First-principles data

According to DFT-PBEsol, Si₅C₃Ge₂ (space group I-4m2, #119) (+0.8% biaxial strain in the (001) plane) has a strain perpendicular to the (001) plane of -0.808 %. At the DFT-r2SCAN level, tetragonal zircon BiVO₄ (+1.6% biaxial strain in the (001) plane) shows a strain perpendicular to the (001) plane of -0.957 %. According to DFT-r2SCAN, RuCoNiAl3 (space group P4mm) (-2% biaxial strain in the (001) plane) has a strain perpendicular to the (001) plane of 1.583 %. According to DFT-r2SCAN, LaRu₂SiAs (space group I4mm, #107) (+1% biaxial strain in the (001) plane) has a strain perpendicular to the (001) plane of -0.913 %. According to DFT-r2SCAN, Na₂TlNbO₄ (space group I-42m, #121) (-3% biaxial strain in the (001) plane) has a strain perpendicular to the (001) plane of 6.639 %. According to DFT-r2SCAN, YSc2InN4 (space group P4mm) (+1.5% biaxial strain in the (001) plane) has a strain perpendicular to the (001) plane of -1.073 %. According to DFT-r2SCAN, stannite Cu₂HgSnTe₄ (+0.75% biaxial strain in the (001) plane) has a strain perpendicular to the (001) plane of -0.910 %. According to DFT-HSE06, Sc₂GaN₃ (space group I4/mmm, #139) (-1% biaxial strain in the (001) plane) has a strain perpendicular to the (001) plane of 0.789 %. According to DFT-r2SCAN, Ag₂AlBS₄ (space group I-4, #82) (+1.5% biaxial strain in the (001) plane) has a strain perpendicular to the (001) plane of -2.214 %. According to DFT-HSE06, chalcopyrite CuInS₂ (space group I-42d, #122) (+3% biaxial strain in the (001) plane) has a strain perpendicular to the (001) plane of -3.812 %. At the DFT-r2SCAN level, infinite-layer SrCuO₂ (space group P4/mmm, #123) (-0.8% biaxial strain in the (001) plane) shows a strain perpendicular to the (001) plane of 0.435 %. At the DFT-r2SCAN level, Mo₂IrRh (space group P4/mmm, #123) (+2.4% biaxial strain in the (001) plane) shows a strain perpendicular to the (001) plane of -1.756 %. At the DFT-r2SCAN level, kesterite Cu₂ZnSnS₄ (+2.4% biaxial strain in the (001) plane) shows a strain perpendicular to the (001) plane of -3.009 %. At the DFT-HSE06 level, MgIn2SnAs4 (space group I-42m) (+1% biaxial strain in the (001) plane) shows a strain perpendicular to the (001) plane of -1.117 %. At the DFT-r2SCAN level, Be2ZnHgS4 (space group P-42m) (-0.5% biaxial strain in the (001) plane) shows a strain perpendicular to the (001) plane of 0.516 %. At the DFT-r2SCAN level, AlNbO₄ (space group I-4m2, #119) (-2% biaxial strain in the (001) plane) shows a strain perpendicular to the (001) plane of 2.409 %.